Simulation summary

* orthorhombic BeCdTe₂ (Pna2₁, #33), Agᵢ center: r2SCAN+rVV10 (remark: may include the filling of a band) binding energy Eb of one inserted Ag atom -2.25 eV
* monoclinic Hf₅ScN₆ (C2/m, #12): r2SCAN meta-GGA shear modulus 173 GPa, elastic modulus (E) 428 GPa